Calculated properties

Ga<sub>4</sub>Al<sub>4</sub>P<sub>7</sub>Sb [No. 6]
functional: GFN1-xTB (tight binding)
bulk modulus B<sub>0</sub>: 68 GPa

In<sub>3</sub>GaTe<sub>2</sub>Se<sub>2</sub> [No. 156]
functional: PET-OMAD-S+D3(BJ) (machine-learned potential)
heat of formation: -0.32 eV per atom